rev-vdW-DF2//r2SCAN+rVV10 gives the ligand transfer F* + SnCl4 → Cl* + SnFCl3, which hands Cl to a top Ga atom (originally bonded to 3 F and 2 O) on fluorinated beta-Ga2O3(010), 11.6 F/nm² (1.37 nm² surface cell) (remark: not checked against measurements; the surface is metastable, as it has a lower form) an energy of the most strongly bound state found (relative to the separated reactants) of -1.43 eV and a reaction energy (from the most strongly bound state found to the separated products) of 1.38 eV.

RPBE//r2SCAN+rVV10 predicts that the ligand transfer F* + Al(C2H5)3 → C2H5* + AlF(C2H5)2, which hands C2H5 to a top Al atom (originally bonded to 5 F) on α-AlF3(01-12) at its fivefold site (1.92 nm² cell) (remark: not checked against measurements) has an energy of the most strongly bound state found (relative to the separated reactants) of -0.64 eV.

HSE06-D3(BJ)//r2SCAN+rVV10 gives the ligand transfer F* + Hhfac → hfac* + HF, which hands hfac to a top Hf atom (originally bonded to 6 F) on (-111) HfF4 surface (1.78 nm² surface cell) (remark: not checked against measurements) an energy of the most strongly bound state found (relative to the separated reactants) of -1.33 eV and a reaction energy (from the most strongly bound state found to the separated products) of 0.82 eV.

r2SCAN+rVV10 gives the ligand transfer F* + Zn(C2H5)2 → C2H5* + ZnF(C2H5), which hands C2H5 to a top Al atom (originally bonded to 2 O and 2 F) on fluorinated α-Al2O3(0001) with 10.2 F/nm² (1.37 nm² surface cell) (remark: not checked against measurements; the starting site has a lower form) an energy of the most strongly bound state found (relative to the separated reactants) of -1.55 eV and a reaction energy (from the most strongly bound state found to the separated products) of 1.99 eV.